Calculated properties

Formula, System, Method, Remark, Static permittivity perpendicular to c (at fixed strain), Static permittivity along c (at fixed strain)
"magnesium- and zirconium-codoped wurtzite AlN, with 8.33% and 8.33% of cation sites occupied, respectively", "(0001) film, biaxial strain ε = 0%, one quasi-random cation arrangement in an Al40Mg4Zr4N48 cell", r2SCAN+rVV10, not checked against measurements, 8.60, 11.14
"magnesium- and titanium-codoped wurtzite GaN, with 16.7% and 16.7% of cation sites occupied, respectively", "zero pressure, one Ga32Mg8Ti8N48 SQS", DFT-LDA, not checked against measurements, 11.16, 12.98
wurtzite AlN with Sc on 8.33% of the cation sites, "(0001) film at -3% biaxial strain, one quasi-random Al44Sc4N48 cell", r2SCAN meta-GGA, not checked against measurements, 7.84, 9.28
wurtzite-type AlN with gadolinium substituted on 16.7% of the cation sites, "(0001) film, biaxial strain ε = -3%, one quasi-random cation arrangement in an Al40Gd8N48 cell", r2SCAN meta-GGA, not checked against measurements, 9.19, 10.83
"calcium- and zirconium-codoped wurtzite GaN, with 4.17% and 4.17% of cation sites occupied, respectively", "zero pressure, one Ga44Ca2Zr2N48 SQS", HSE06 hybrid DFT, not checked against measurements, 9.69, 11.16
O-doped wurtzite Al0.75Sc0.25N with O on 6.25% of anion sites and charge-compensating vacancies on 2.08% of cation sites, "(0001) film, biaxial strain ε = -2%, one quasi-random cation arrangement in an Al35Sc12N45O3 cell", r2SCAN meta-GGA, not checked against measurements, 8.67, 10.85
wurtzite Al0.67Sc0.33N:Hf with 18.8% cation-site substitution and 6.25% of cation sites vacant for charge compensation, "zero pressure, one Al20Sc16Hf9N48 SQS", r2SCAN meta-GGA, -, 10.80, 27.95
wurtzite GaN with Zn on 12.5% of the cation sites and Ti on 12.5% of the cation sites, "stress-free, one quasi-random Ga36Zn6Ti6N48 cell", DFT (PBEsol), not checked against measurements, 11.66, 13.84
"magnesium- and titanium-codoped wurtzite AlN, with 16.7% and 16.7% of cation sites occupied, respectively", "(0001) film, biaxial strain ε = 0%, one quasi-random cation arrangement in an Al32Mg8Ti8N48 cell", r2SCAN meta-GGA, not checked against measurements, 9.35, 11.68
"calcium- and titanium-codoped wurtzite AlN, with 8.33% and 8.33% of cation sites occupied, respectively", "(0001) film, biaxial strain ε = +3%, one quasi-random cation arrangement in an Al40Ca4Ti4N48 cell", DFT-LDA, not checked against measurements, 9.99, 13.14
wurtzite GaN with Mg on 25% of the cation sites and W on 8.33% of the cation sites, "stress-free, one quasi-random Ga32Mg12W4N48 cell", HSE06 hybrid DFT, not checked against measurements, 11.02, 12.24
wurtzite AlN with Zn on 37.5% of the cation sites and Mo on 12.5% of the cation sites, "stress-free, one quasi-random Al24Zn18Mo6N48 cell", HSE06 hybrid DFT, "the gap is narrow, which makes responses unsure; only r2SCAN+rVV10 found the lowest electronic state; an electronic state is unsure", 12.18, 19.45